| crystal | space group | case | theory | remark | result |
|---|---|---|---|---|---|
| ordered Mg2In2.5Ga0.5 | P4/mmm, no. 123 | - | GGA-PBEsol | without LO-TO splitting | maximum zone-center phonon frequency (no LO-TO splitting) 202 1/cm |
| indium monobismuthide | I4/m, no. 87 | V(Bi)×, In-rich limit, 24-atom supercell | r²SCAN | - | ΔEf 0.59 eV |